DFT results

crystal  system  functional  remark  energy referenced to the polar Pca21 structure [meV per formula unit]
La,Mo co-doped antipolar orthorhombic Pbca HfO₂ with 12.5% La and 6.25% Mo on the cation sites  stress-free, one quasi-random Hf26La4Mo2O64 cell  DFT-PBEsol  not checked against measurements  2.7